DFT results

Within CCSD(T)//ωB97X-D3(BJ), gas-phase negative ion formation via e⁻ + HSO2 → SO2 + H⁻ (remark: not checked against measurements) is found to have a thermochemical threshold Eth(0 K) of -0.04 eV.
The reaction Mo(C6H6)2 → Mo(C6H6)* + C6H6 on amorphous SiO2 with 4.1 OH/nm² (1.45 nm² supercell) was studied in rev-vdW-DF2//r²SCAN+rVV10 (remark: r2SCAN+rVV10 missed its lab check on barriers; a lower path may exist; one patch of a glass that a learned potential made; the products lie above the transition state; the slab has a lower form), where its surface reaction barrier starting from the adsorbed state equals 1.66 eV.
Within HSE06 on r²SCAN geometries, a Ga atom (with a share of the trapped electrons; neighbours O at 1.87, 1.92 and 1.93 Å; nearest metal Zn at 2.34 Å; 3.14 Å from the defect) at interstitial H (charge -1; as a hydroxyl; nearest metals In at 2.5 Å, Ga at 2.6 Å, In at 2.8 Å, In at 2.8 Å and Zn at 2.9 Å) in reduced-density amorphous InGaZnO4 (ρ = 5.53 g cm⁻³) (remark: such values missed their lab check; a learned potential made the glass; it may ionize in a larger cell; metals trap two of the electrons, and in HSE06 such forms are almost never as stable as charge +1) is found to have a C_Q (e²qQ/h) of ⁷¹Ga of 27.0 MHz and an asymmetry parameter of the nuclear quadrupole interaction of 0.66.
Within hybrid DFT (HSE06), near-interface H interstitial in Si4O5N2/Si(001) (0.5 Å into the Si from interface 2, bonded to 1 N at charge +1, bonded to 1 Si at charge -1) (remark: one site in one model; this method missed its lab check) is found to have a Fermi-contact term A_iso for Si-29, atom of highest spin density, q = 0 of -297.7 MHz.